Relaxed structures from a DFT study of interstitial O near the interface of SiO2 on Si0.5Ge0.5(001) strained to Si

They can include metastable forms and reference structures, such as a clean host or a free molecule. Learned potentials proposed many of the starting structures, and made any amorphous part.

A periodic cell (Ge44H6O70Si89), relaxed in r2SCAN:
209
Lattice="10.8886 0 0 0 10.8886 0 0.5626 0.159 30.5215" pbc="T T T"
O 2.841 8.127 0.18
O 8.317 2.657 0.284
Si 4.357 4.173 0.628
Si 1.673 7.058 0.649
Si 1.305 1.102 0.661
Si 3.931 9.274 0.66
Si 7.245 1.517 0.79
Si 9.411 3.767 0.815
Si 7.452 7.274 0.861
Si 9.081 9.001 0.89
Si 2.791 5.388 1.92
Ge 5.672 2.787 2.042
Ge 0.12 8.177 2.048
Ge 5.59 8.196 2.004
Si 2.805 10.832 2.028
Ge 0.12 2.596 2.085
Si 8.3 5.434 2.057
Si 8.247 10.802 2.152
Ge 4.196 1.365 3.373
Si 1.514 4.032 3.389
Ge 4.183 6.745 3.365
Ge 9.632 1.262 3.534
Si 6.984 4.112 3.499
Ge 9.694 6.734 3.49
Si 1.48 9.524 3.47
Si 6.857 9.532 3.525
Si 2.868 2.736 4.804
Si 2.859 8.155 4.789
Si 8.29 8.165 4.826
Si 8.316 2.732 4.86
Ge 0.166 5.338 4.879
Ge 5.545 5.407 4.864
Ge 0.13 10.804 4.938
Ge 5.51 10.882 4.897
Ge 1.534 1.362 6.247
Ge 1.553 6.78 6.238
Ge 6.96 1.369 6.261
Si 9.646 4.032 6.282
Si 4.176 4.059 6.255
Ge 6.96 6.802 6.252
Si 4.141 9.495 6.251
Si 9.602 9.472 6.285
Si 8.293 5.389 7.639
Ge 0.148 2.72 7.689
Ge 5.581 2.756 7.667
Si 2.861 5.4 7.666
Ge 5.567 8.197 7.657
Ge 11.028 8.152 7.653
Si 2.827 10.84 7.651
Si 8.281 10.846 7.663
Ge 4.175 1.346 9.029
Ge 9.64 6.754 9.046
Ge 9.625 1.329 9.086
Si 1.536 4.064 9.073
Si 6.975 4.082 9.076
Ge 4.196 6.793 9.078
Si 1.5 9.511 9.063
Si 6.94 9.533 9.072
Si 8.294 8.159 10.41
Si 2.884 2.735 10.461
Si 8.301 2.746 10.485
Ge 5.599 5.41 10.489
Ge 11.028 5.374 10.467
Si 2.85 8.198 10.466
Ge 11.019 10.829 10.495
Ge 5.547 10.884 10.461
Si 9.59 9.47 11.832
Ge 1.558 1.35 11.867
Ge 6.909 1.398 11.884
Si 4.217 4.064 11.881
Si 9.659 4.06 11.896
Ge 1.535 6.772 11.856
Ge 7.004 6.809 11.884
Si 4.166 9.566 11.868
Ge 10.956 8.108 13.219
Ge 5.588 8.248 13.211
Si 8.216 10.805 13.181
Ge 11.069 2.726 13.276
Si 2.907 5.409 13.264
Si 8.343 5.413 13.3
Si 2.865 10.885 13.334
Ge 5.564 2.793 13.383
Ge 9.6 1.246 14.51
Ge 4.268 6.85 14.625
Si 1.454 9.438 14.558
Si 1.589 4.077 14.667
Si 6.917 9.547 14.682
Ge 4.176 1.397 14.829
Si 7.023 4.146 14.753
Ge 9.646 6.775 14.774
Si 10.941 10.725 15.864
Si 8.382 2.661 15.978
Si 2.802 8.166 15.965
Ge 11.131 5.384 16.114
Ge 5.822 5.719 16.117
Si 8.284 8.253 16.081
Si 3.031 2.999 16.22
Ge 5.622 10.897 16.19
O 1.099 0.9 16.543
Si 10.092 3.598 17.266
Si 7.324 1.174 17.437
Si 4.242 4.61 17.354
Si 1.839 6.586 17.404
Si 3.972 9.608 17.35
Si 9.455 9.765 17.386
Si 0.826 1.991 17.712
O 2.317 2.649 17.714
Ge 6.956 7.2 17.755
O 3.077 5.637 17.916
O 8.42 10.935 17.927
H 3.055 10.552 18.049
O 5.037 3.978 18.626
H 9.67 3.978 18.626
O 6.838 2.026 18.745
O 1.137 7.228 18.726
O 10.018 8.979 18.715
Si 5.35 8.566 18.863
O 0.372 1.156 19.024
Si 6.355 3.437 19.378
O 7.575 4.514 19.401
O 9.622 6.43 19.461
Si 10.665 7.685 19.46
Si 8.033 6.068 19.631
O 5.953 9.866 19.691
O 4.779 7.54 20.017
Si 10.975 1.207 20.611
O 5.894 3.183 20.889
O 9.383 1.138 20.963
O 11.071 8.138 20.959
O 0.715 2.591 21.128
O 7.744 6.409 21.206
Si 5.673 10.429 21.189
O 4.733 0.845 21.254
O 0.767 10.768 21.259
O 3.298 2.982 21.51
Si 4.562 7.713 21.617
Si 4.771 2.391 21.73
O 7.097 10.827 21.812
O 1.608 4.969 21.852
Si 11.005 9.437 21.924
Si 1.809 3.351 22.032
O 3.043 7.281 21.954
O 4.898 9.254 22.003
Si 8.638 0.242 22.105
O 9.434 9.726 22.218
O 5.534 6.762 22.477
Si 7.04 6.223 22.659
Si 2.362 6.065 22.772
O 7.012 4.672 23.135
O 5.283 2.573 23.257
O 0.893 9.152 23.306
O 8.726 1.023 23.505
O 1.525 2.843 23.537
O 3.523 5.227 23.535
O 7.75 7.118 23.812
O 1.4 6.66 23.918
Si 6.251 3.587 24.077
H 1.948 3.271 24.287
Si 0.758 8.036 24.465
O 10.106 7.734 24.746
O 7.301 2.709 24.915
Si 8.119 1.322 24.96
Si 3.958 5.167 25.082
O 5.354 4.38 25.162
Si 8.607 7.391 25.157
O 7.142 10.995 25.433
O 4.162 6.648 25.672
O 2.756 4.351 25.799
O 1.472 8.529 25.814
O 9.38 1.543 25.941
O 8.571 6.053 26.067
O 8.087 8.633 26.057
O 5.537 8.864 26.143
Si 6.917 9.697 26.381
O 0.802 2.78 26.563
H 2.647 10.565 26.727
Si 4.702 7.645 26.823
Si 10.158 2.463 26.997
Si 2.059 3.653 27.077
Si 2.188 9.22 27.088
O 9.392 3.848 27.234
Si 8.979 5.384 27.473
O 3.425 8.285 27.56
O 3.16 2.704 27.771
O 5.418 4.114 27.947
O 5.572 6.791 27.891
O 6.907 10.228 27.915
O 10.809 0.454 27.974
O 1.611 4.811 28.099
O 10.234 6.184 28.145
O 5.32 1.439 28.337
O 1.197 9.273 28.372
O 10.148 1.684 28.468
Si 4.572 2.853 28.534
O 7.701 5.373 28.456
Si 6.101 5.438 28.607
Si 6.138 0.221 29.03
Si 0.558 5.578 29.049
Si 11.147 10.287 29.191
O 9.872 9.516 29.802
O 5.112 10.15 29.842
O 1.401 6.688 29.859
H 7.751 7.264 29.938
O 7.224 0.889 30.011
O 10.764 4.508 30.04
H 2.426 2.03 30.07
O 4.324 3.209 30.101
O 5.723 5.422 30.194
O 0.936 10.996 30.464

A periodic cell (Ge44H6O70Si89), relaxed in r2SCAN:
209
Lattice="10.8886 0 0 0 10.8886 0 0.5626 0.159 30.5215" pbc="T T T"
O 2.836 8.117 0.15
O 8.368 2.631 0.239
Si 4.374 4.136 0.626
Si 1.679 7.036 0.617
Si 3.911 9.274 0.64
Si 1.251 1.126 0.682
Si 7.267 1.51 0.735
Si 9.437 3.747 0.819
Si 7.444 7.229 0.865
Si 9.153 8.878 0.905
Si 2.799 5.362 1.896
Ge 5.697 2.748 2.033
Ge 5.579 8.181 1.975
Si 2.751 10.794 2.011
Si 8.286 10.76 2.048
Ge 0.123 2.606 2.134
Si 8.293 5.393 2.058
Ge 0.159 8.091 2.098
Ge 4.183 1.331 3.337
Ge 4.182 6.727 3.346
Si 1.531 4.033 3.403
Ge 9.619 1.22 3.508
Si 6.986 4.074 3.503
Ge 9.69 6.67 3.509
Si 1.482 9.49 3.491
Si 6.889 9.513 3.465
Si 2.883 2.714 4.792
Ge 5.544 5.387 4.849
Si 2.871 8.125 4.794
Si 8.294 8.143 4.805
Si 8.316 2.69 4.855
Ge 0.177 5.307 4.904
Ge 0.119 10.781 4.932
Ge 5.527 10.854 4.851
Ge 1.536 1.342 6.23
Si 4.182 4.038 6.248
Ge 1.558 6.764 6.247
Ge 6.963 6.782 6.236
Si 4.165 9.474 6.231
Ge 6.952 1.34 6.252
Si 9.651 3.991 6.28
Si 9.598 9.446 6.279
Si 8.298 5.366 7.624
Si 2.838 10.82 7.629
Ge 0.156 2.692 7.69
Ge 5.585 2.736 7.661
Si 2.866 5.378 7.664
Ge 0.14 8.136 7.652
Ge 5.576 8.177 7.65
Si 8.278 10.822 7.656
Ge 4.175 1.328 9.02
Ge 9.641 6.733 9.038
Ge 9.625 1.306 9.08
Si 1.539 4.045 9.071
Si 6.98 4.064 9.067
Ge 4.2 6.775 9.072
Si 1.509 9.498 9.052
Si 6.944 9.513 9.07
Si 8.3 8.14 10.406
Si 2.889 2.718 10.457
Si 8.306 2.73 10.478
Ge 5.606 5.394 10.482
Ge 11.031 5.359 10.463
Si 2.854 8.184 10.459
Ge 11.027 10.813 10.488
Ge 5.548 10.869 10.455
Si 9.596 9.457 11.825
Ge 1.56 1.337 11.864
Ge 6.91 1.387 11.879
Si 9.661 4.047 11.892
Si 4.221 4.053 11.874
Ge 1.537 6.762 11.852
Ge 7.006 6.795 11.88
Si 4.167 9.552 11.864
Ge 10.962 8.102 13.218
Ge 5.59 8.235 13.208
Si 8.221 10.793 13.172
Ge 11.075 2.718 13.272
Si 2.913 5.402 13.259
Si 8.345 5.403 13.297
Si 2.868 10.875 13.331
Ge 5.567 2.786 13.38
Ge 9.603 1.239 14.501
Ge 4.271 6.841 14.628
Si 1.459 9.433 14.561
Si 1.595 4.073 14.662
Si 6.918 9.539 14.675
Ge 4.176 1.392 14.826
Si 7.021 4.144 14.753
Ge 9.646 6.772 14.769
Si 10.942 10.723 15.86
Si 8.384 2.656 15.966
Si 2.81 8.163 15.969
Ge 11.137 5.388 16.104
Ge 5.826 5.718 16.129
Si 8.28 8.246 16.08
Si 3.037 2.998 16.221
Ge 5.626 10.894 16.182
O 1.092 0.9 16.55
Si 10.087 3.608 17.248
Si 7.327 1.174 17.428
Si 4.246 4.604 17.366
Si 1.843 6.583 17.404
Si 3.977 9.613 17.351
Si 9.452 9.763 17.373
Si 0.817 2.005 17.705
O 2.313 2.652 17.71
Ge 6.953 7.211 17.771
O 3.078 5.632 17.92
O 8.42 10.932 17.921
H 3.055 10.565 18.032
O 5.034 3.978 18.647
H 9.658 3.988 18.606
O 6.841 2.03 18.732
O 1.139 7.225 18.725
O 10.019 8.977 18.699
Si 5.349 8.594 18.884
O 11.234 1.197 19.025
Si 6.358 3.43 19.388
O 7.572 4.514 19.412
O 9.625 6.432 19.461
Si 10.665 7.689 19.452
Si 8.037 6.067 19.639
O 5.935 9.9 19.718
O 4.771 7.567 20.035
Si 10.969 1.262 20.615
O 5.912 3.146 20.899
O 11.068 8.165 20.945
O 9.381 1.215 20.991
O 0.733 2.639 21.12
O 7.761 6.404 21.216
Si 5.667 10.455 21.224
O 0.75 10.808 21.243
O 4.691 0.847 21.318
O 3.313 3.045 21.495
Si 4.578 7.719 21.64
Si 4.762 2.407 21.752
O 7.085 10.914 21.822
O 1.605 5.016 21.895
Si 10.981 9.474 21.894
Si 1.824 3.396 22.035
O 3.05 7.325 21.989
O 4.955 9.246 22.048
Si 8.634 0.295 22.111
O 9.406 9.762 22.164
O 5.536 6.72 22.462
Si 7.045 6.19 22.66
Si 2.353 6.121 22.814
O 7.053 4.631 23.118
O 5.249 2.618 23.286
O 0.852 9.203 23.285
O 8.749 1.03 23.538
O 1.56 2.849 23.528
O 3.515 5.289 23.576
O 7.718 7.074 23.84
O 1.389 6.734 23.952
Si 6.261 3.598 24.095
H 1.981 3.266 24.285
Si 0.702 8.107 24.46
O 10.048 7.793 24.714
O 7.263 2.664 24.948
Si 8.112 1.288 24.991
O 5.415 4.492 25.148
Si 3.976 5.211 25.113
Si 8.595 7.329 25.175
O 7.176 10.911 25.418
O 2.83 4.303 25.801
O 4.051 6.678 25.766
O 1.348 8.668 25.816
O 9.349 1.492 26.016
O 8.69 5.94 26.01
O 8.007 8.501 26.131
O 5.477 8.865 26.157
H 2.922 10.62 26.165
O 0.764 2.883 26.431
Si 6.888 9.642 26.393
Si 4.567 7.728 26.883
Si 2.217 9.542 26.866
Si 10.211 2.409 27.021
Si 2.031 3.675 27.045
O 9.363 3.736 27.383
Si 8.946 5.299 27.47
O 3.299 8.505 27.528
O 3.047 2.687 27.822
O 5.258 4.166 27.917
O 6.851 10.23 27.903
O 1.572 4.855 28.036
O 5.384 6.861 27.994
O 1.267 10.213 27.995
O 10.149 6.122 28.207
O 5.265 1.457 28.274
O 10.58 1.51 28.312
O 7.573 5.393 28.312
Si 4.496 2.856 28.52
Si 5.988 5.47 28.579
Si 11.067 10.976 28.91
Si 6.093 0.255 28.995
Si 0.541 5.577 29.047
O 9.652 10.131 29.036
O 1.396 6.711 29.817
O 10.242 9.001 29.815
O 5.084 10.198 29.846
O 7.184 0.969 29.939
H 7.787 7.191 29.937
H 2.466 2.053 30.146
O 4.337 3.17 30.105
O 10.857 4.487 30.085
O 5.723 5.39 30.188
O 0.747 0.309 30.41

A periodic cell (Ge44H6O70Si89), relaxed in r2SCAN:
209
Lattice="10.8886 0 0 0 10.8886 0 0.5626 0.159 30.5215" pbc="T T T"
O 8.346 2.63 0.249
O 2.819 8.121 0.175
Si 4.354 4.146 0.623
Si 1.653 7.052 0.649
Si 1.285 1.059 0.661
Si 3.916 9.261 0.655
Si 7.254 1.513 0.775
Si 9.422 3.743 0.817
Si 7.438 7.208 0.889
Si 9.103 8.889 0.921
Si 2.781 5.366 1.902
Ge 5.682 2.77 2.044
Ge 5.578 8.171 1.993
Si 2.788 10.8 2.037
Ge 0.13 2.574 2.083
Si 8.298 5.383 2.085
Ge 0.13 8.127 2.109
Si 8.257 10.76 2.097
Ge 4.196 1.341 3.363
Si 1.516 4.012 3.388
Ge 4.169 6.724 3.357
Ge 9.624 1.228 3.508
Si 6.975 4.081 3.522
Ge 9.692 6.681 3.522
Si 1.481 9.501 3.498
Si 6.866 9.51 3.499
Si 2.872 2.715 4.799
Si 2.861 8.128 4.802
Si 8.286 8.143 4.822
Si 8.316 2.693 4.859
Ge 0.172 5.297 4.899
Ge 5.534 5.393 4.864
Ge 0.118 10.79 4.939
Ge 5.517 10.855 4.882
Ge 1.53 1.347 6.242
Ge 1.552 6.756 6.247
Si 4.149 9.474 6.248
Ge 6.957 1.34 6.261
Si 4.173 4.039 6.256
Si 9.643 3.995 6.287
Ge 6.953 6.786 6.251
Si 9.596 9.45 6.284
Si 8.29 5.368 7.633
Si 2.827 10.822 7.643
Ge 0.149 2.696 7.697
Ge 5.582 2.736 7.664
Si 2.861 5.379 7.672
Ge 11.025 8.134 7.652
Ge 5.568 8.181 7.662
Si 8.278 10.823 7.666
Ge 4.172 1.33 9.025
Ge 9.636 6.735 9.042
Ge 9.622 1.308 9.089
Si 1.533 4.047 9.078
Si 6.974 4.065 9.073
Ge 4.194 6.777 9.08
Si 1.5 9.496 9.059
Si 6.939 9.516 9.077
Si 8.295 8.142 10.41
Si 2.885 2.719 10.461
Si 8.3 2.732 10.484
Ge 5.601 5.395 10.488
Ge 11.025 5.362 10.468
Si 2.848 8.185 10.465
Ge 11.021 10.812 10.495
Ge 5.543 10.871 10.461
Si 9.59 9.457 11.83
Ge 1.557 1.337 11.867
Ge 6.904 1.389 11.883
Si 9.656 4.049 11.897
Si 4.215 4.054 11.879
Ge 1.532 6.762 11.856
Ge 7.002 6.796 11.884
Si 4.163 9.554 11.868
Ge 10.957 8.101 13.22
Ge 5.587 8.237 13.21
Si 8.215 10.795 13.174
Ge 11.071 2.718 13.274
Si 2.907 5.401 13.262
Si 8.341 5.404 13.3
Si 2.864 10.876 13.335
Ge 5.562 2.788 13.383
Ge 9.598 1.24 14.502
Ge 4.268 6.841 14.627
Si 1.454 9.431 14.561
Si 1.59 4.072 14.666
Si 6.914 9.541 14.677
Ge 4.173 1.394 14.828
Si 7.018 4.144 14.755
Ge 9.643 6.772 14.772
Si 10.939 10.723 15.858
Si 8.381 2.657 15.968
Si 2.807 8.163 15.967
Ge 11.133 5.387 16.108
Ge 5.821 5.717 16.128
Si 8.28 8.251 16.078
Si 3.033 2.997 16.224
Ge 5.623 10.896 16.183
O 1.092 0.904 16.539
Si 10.085 3.605 17.252
Si 3.972 9.615 17.348
Si 7.325 1.175 17.43
Si 4.243 4.605 17.367
Si 1.842 6.584 17.402
Si 9.451 9.767 17.376
Si 0.816 2.001 17.701
O 2.311 2.648 17.714
Ge 6.949 7.214 17.761
O 3.075 5.632 17.921
O 8.416 10.934 17.924
H 3.05 10.565 18.032
O 5.03 3.978 18.648
H 9.657 3.979 18.612
O 6.84 2.033 18.734
O 1.14 7.231 18.721
O 10.016 8.98 18.703
Si 5.346 8.593 18.875
O 11.229 1.179 19.013
Si 6.357 3.435 19.386
O 7.569 4.521 19.408
O 9.625 6.429 19.444
Si 10.663 7.687 19.446
Si 8.034 6.075 19.623
O 5.938 9.895 19.712
O 4.768 7.565 20.023
Si 10.977 1.239 20.604
O 5.918 3.156 20.899
O 11.062 8.149 20.945
O 9.393 1.195 20.993
O 0.751 2.613 21.106
O 7.761 6.43 21.198
Si 5.679 10.443 21.221
O 0.765 10.787 21.228
O 4.719 0.845 21.325
O 3.325 3.018 21.522
Si 4.572 7.715 21.627
Si 4.786 2.402 21.761
O 7.103 10.878 21.82
O 1.621 4.995 21.85
Si 10.998 9.46 21.892
Si 1.829 3.379 22.024
O 3.045 7.318 21.974
O 4.95 9.241 22.039
Si 8.646 0.28 22.117
O 9.429 9.755 22.189
O 5.531 6.717 22.449
Si 7.051 6.218 22.644
Si 2.352 6.099 22.78
O 7.076 4.661 23.111
O 5.293 2.619 23.288
O 0.886 9.182 23.273
O 8.742 1.029 23.537
O 1.531 2.861 23.524
O 3.514 5.275 23.552
O 7.715 7.126 23.812
O 1.358 6.688 23.905
Si 6.291 3.622 24.086
H 1.93 3.295 24.283
Si 0.717 8.074 24.433
O 10.057 7.809 24.705
O 7.311 2.715 24.945
Si 8.13 1.324 24.992
O 5.428 4.505 25.134
Si 4.007 5.255 25.082
Si 8.587 7.385 25.15
O 7.171 10.985 25.463
O 4.142 6.747 25.666
O 2.854 4.425 25.841
O 1.41 8.585 25.781
O 9.399 1.525 25.986
O 8.637 6.011 26.006
O 8.022 8.575 26.098
O 5.485 8.931 26.209
O 0.787 3.01 26.406
Si 6.904 9.698 26.42
H 2.737 10.634 26.449
Si 10.229 2.507 26.942
Si 4.607 7.728 26.864
Si 2.148 9.396 26.966
Si 2.069 3.748 27.062
O 9.335 3.799 27.288
Si 8.944 5.358 27.448
O 3.309 8.408 27.547
O 3.082 2.717 27.781
O 5.33 4.131 27.927
O 5.419 6.828 27.948
O 6.909 10.244 27.946
O 1.613 4.876 28.112
O 1.092 9.763 28.134
O 10.182 6.158 28.153
O 5.259 1.435 28.301
O 10.758 1.682 28.276
O 7.61 5.42 28.349
Si 4.512 2.851 28.522
O 9.877 0.559 28.625
Si 6.018 5.459 28.582
Si 6.093 0.241 29.026
Si 11.419 5.61 29.058
Si 10.974 10.357 29.231
O 1.345 6.758 29.847
O 9.994 9.226 29.824
O 5.077 10.156 29.837
O 7.147 0.946 30.009
H 7.777 7.183 29.961
H 2.441 1.942 30.059
O 4.309 3.184 30.1
O 10.785 4.532 30.07
O 5.713 5.396 30.184
O 0.865 10.98 30.495

A periodic cell (Ge44H6O70Si89), relaxed in r2SCAN:
209
Lattice="10.8886 0 0 0 10.8886 0 0.5626 0.159 30.5215" pbc="T T T"
O 2.908 8.14 0.121
O 8.33 2.719 0.229
O 8.443 8.288 0.182
Si 1.214 1.755 0.424
Si 4.355 4.071 0.614
Si 1.71 7.088 0.558
Si 7.293 7.202 0.634
Si 3.984 9.285 0.641
Si 9.495 9.491 0.552
Si 7.265 1.574 0.761
Si 9.356 3.852 0.861
O 2.55 1.218 1.151
Si 2.794 5.379 1.84
Ge 0.223 8.329 1.923
Si 8.24 5.528 2.003
Ge 5.63 8.208 1.973
Ge 5.7 2.785 2.068
Si 3.045 10.867 2.105
Si 8.343 10.887 2.076
Ge 10.893 2.696 2.184
Ge 4.198 6.744 3.307
Ge 9.729 6.858 3.337
Si 1.543 4.068 3.367
Si 6.972 9.543 3.435
Si 1.551 9.61 3.429
Ge 4.366 1.347 3.503
Si 7.006 4.16 3.483
Ge 9.62 1.282 3.588
Si 2.913 8.197 4.74
Si 2.913 2.751 4.784
Ge 0.189 5.434 4.785
Ge 5.555 5.437 4.844
Si 8.357 8.198 4.781
Si 8.332 2.789 4.875
Ge 0.171 10.824 4.931
Ge 5.688 10.863 4.933
Ge 1.573 1.392 6.232
Si 4.197 4.084 6.243
Si 9.696 4.109 6.234
Ge 1.582 6.833 6.192
Ge 7 6.834 6.206
Si 4.216 9.508 6.219
Ge 7.035 1.408 6.309
Si 9.642 9.495 6.276
Si 2.877 5.436 7.636
Si 8.323 5.422 7.611
Ge 0.174 8.175 7.641
Ge 5.611 8.208 7.643
Si 2.878 10.856 7.617
Ge 0.18 2.768 7.654
Ge 5.596 2.777 7.665
Si 8.346 10.872 7.681
Ge 4.198 1.361 9.024
Ge 9.667 6.777 9.031
Si 1.543 9.533 9.041
Ge 9.68 1.367 9.082
Si 1.563 4.095 9.055
Si 7.006 4.104 9.055
Ge 4.225 6.808 9.059
Si 6.975 9.554 9.062
Si 2.901 2.752 10.447
Si 8.32 8.175 10.402
Si 8.324 2.762 10.473
Ge 5.623 5.419 10.474
Ge 11.045 5.39 10.457
Si 2.877 8.211 10.452
Ge 5.571 10.895 10.454
Ge 11.064 10.851 10.482
Ge 1.555 6.786 11.847
Si 9.618 9.491 11.816
Ge 1.584 1.366 11.867
Ge 6.931 1.409 11.878
Si 4.238 4.075 11.869
Si 9.676 4.074 11.889
Ge 7.021 6.82 11.873
Si 4.186 9.576 11.862
Ge 10.971 8.122 13.212
Ge 5.597 8.246 13.205
Si 8.235 10.808 13.175
Ge 11.079 2.73 13.27
Si 2.922 5.415 13.256
Si 8.352 5.419 13.293
Si 2.882 10.892 13.332
Ge 5.572 2.796 13.378
Ge 9.612 1.251 14.51
Ge 4.275 6.852 14.628
Si 1.467 9.448 14.559
Si 1.602 4.078 14.657
Si 7.028 4.15 14.748
Si 6.927 9.54 14.675
Ge 4.184 1.397 14.834
Ge 9.651 6.784 14.764
Si 10.939 10.719 15.868
Si 8.378 2.658 15.973
Si 2.804 8.166 15.97
Ge 11.136 5.386 16.094
Ge 5.819 5.707 16.124
Si 8.268 8.232 16.09
Si 3.024 2.992 16.228
Ge 5.627 10.883 16.183
O 1.084 0.885 16.58
Si 10.084 3.611 17.249
Si 7.321 1.16 17.429
Si 4.235 4.599 17.362
Si 1.831 6.579 17.403
Si 3.981 9.598 17.358
Si 9.444 9.747 17.377
Si 0.803 1.999 17.725
O 2.298 2.651 17.719
Ge 6.945 7.173 17.784
O 3.073 5.635 17.914
O 8.42 10.925 17.922
H 3.069 10.553 18.048
O 5.019 3.967 18.642
H 9.659 4.008 18.603
O 6.809 1.996 18.735
O 1.111 7.197 18.727
O 10.002 8.953 18.704
Si 5.329 8.54 18.893
O 11.205 1.196 19.045
Si 6.325 3.393 19.395
O 7.553 4.461 19.428
O 9.595 6.41 19.49
Si 10.64 7.662 19.46
Si 8.012 6.015 19.665
O 5.927 9.836 19.732
O 4.735 7.518 20.042
Si 10.91 1.235 20.632
O 5.845 3.097 20.894
O 9.32 1.179 20.999
O 11.05 8.134 20.952
O 0.654 2.611 21.16
Si 5.621 10.403 21.224
O 4.625 0.783 21.274
O 7.727 6.306 21.251
O 0.69 10.78 21.26
O 3.243 2.981 21.492
Si 4.542 7.662 21.65
Si 4.694 2.338 21.731
O 7.019 10.895 21.84
O 1.567 4.974 21.901
Si 10.922 9.44 21.9
O 3.016 7.273 22.011
Si 8.575 0.249 22.114
Si 1.768 3.354 22.055
O 4.919 9.192 22.055
O 9.336 9.708 22.13
O 5.495 6.656 22.473
Si 6.989 6.088 22.685
Si 2.296 6.08 22.832
O 6.954 4.532 23.154
O 5.167 2.513 23.271
O 0.759 9.174 23.31
O 8.704 0.949 23.556
O 1.514 2.82 23.556
O 3.428 5.245 23.634
O 1.296 6.696 23.936
O 7.682 6.945 23.871
Si 6.161 3.481 24.113
H 1.957 3.234 24.305
Si 0.629 8.064 24.474
O 9.979 7.761 24.771
Si 8.049 1.181 25.008
O 7.155 2.531 24.962
O 5.289 4.344 25.171
Si 3.869 5.104 25.172
Si 8.554 7.191 25.21
O 7.156 10.765 25.43
O 2.688 4.191 25.827
O 1.327 8.598 25.812
O 3.997 6.559 25.852
O 9.283 1.421 26.023
O 8.725 5.775 25.996
O 7.896 8.312 26.187
O 5.383 8.829 26.282
Si 6.851 9.525 26.442
H 2.662 10.612 26.577
O 0.745 2.596 26.724
Si 4.49 7.641 26.958
Si 2.03 9.373 27.044
Si 2.013 3.512 27.135
Si 10.118 2.177 27.172
O 9.365 3.584 27.504
Si 8.974 5.163 27.477
O 3.184 8.354 27.608
O 3.142 2.572 27.805
O 5.295 4.122 27.89
O 6.957 10.15 27.943
O 5.367 6.799 28.042
O 1.6 4.714 28.126
O 10.192 6.029 28.149
O 5.414 1.421 28.227
O 0.901 9.757 28.162
O 7.595 5.329 28.297
O 10.228 1.09 28.385
Si 4.588 2.785 28.488
Si 6.013 5.411 28.585
Si 6.189 0.22 29.002
Si 0.571 5.548 29.053
Si 11.033 10.786 29.184
O 1.426 6.736 29.752
H 7.32 7.017 29.847
O 5.138 10.199 29.833
O 7.267 0.921 29.978
H 2.038 3.033 30.044
O 1.283 0.653 30.055
O 4.423 3.079 30.07
O 10.835 4.57 30.162
O 5.747 5.3 30.191
